First-principles data

When Bi_Ta in a-Ta75Si25 (mean over sites) is calculated with PBEsol on r2SCAN geometries (remark: not checked against measurements; a learned potential made the glass; only 2 sites gave a value; sites were chosen for an easy hop of the host's atom), the vacancy binding energy, Eb, with a neighbouring Ta vacancy (positive if attractive) is 0.64 eV.